Calculated properties

According to r2SCAN, a self-trapped hole (STH) in Bi4Ti3O12 (#7) has a self-trapping energy EST of 0.35 eV, an Et − Ev of 0.97 eV and an energy cost of the lattice distortion of 0.62 eV.
According to r²SCAN+rVV10, a small electron polaron in InSb2S4Cl (#12) (remark: no self-trapped carrier was found) has a self-trapping energy EST of 0.00 eV.